According to r2SCAN meta-GGA, CaZn4Sn3 (space group No. 123) has a mean Bader basin volume (Ca) of 16.9 Å³, a mean Bader basin volume (Zn) of 19.1 Å³ and a mean Bader basin volume (Sn) of 30.1 Å³.